Computed values

Calculations on WZ aluminium arsenide with r2SCAN+rVV10 yield a density of 3.72 g/cm³, an energy above competing phases of 6 meV/atom and a cohesive energy of 4.00 eV/atom. When AlAs (F-43m) is measured, the cohesive energy is 3.78 eV per atom. When AlAs (phase not stated) is measured, the density is 3760 kg/m³ (4 K).
With r2SCAN+U, we obtain for MgTiTeO6 (space group P4_2nm) a density of 5.05 g/cm³ and an energy above competing phases of -20 meV/atom.